DFT results

- zinc-blende GaAs (space group F-43m), complex formed by H at an interstitial site and a Sn dopant on a Ga site (H_i–Sn_Ga), charge 0, atom: Sn with 1 H at 1.83 Å and 4 As at 2.59 to 2.83 Å, part of the defect: r2SCAN ΔSCF (remark: such values missed their lab check, which had only other elements; one k-point can split like atoms by about 0.3 eV) Sn 3d core-level shift with respect to Sn_Ga in the +1 charge state -0.74 eV, Sn 3d initial-state CLS vs. Sn_Ga (q = +1) -0.78 eV, final-state contribution to the Sn 3d core-level shift relative to Sn on the Ga site in charge state +1 0.04 eV